Computed values

RuAgBi2O6 [R3] was studied in HSEsol (remark: doubtful), where its calculated band gap equals 1.37 eV.
Y3Zn2Ga [P-3m1] was studied in PBEsol, where its bulk modulus equals 70 GPa.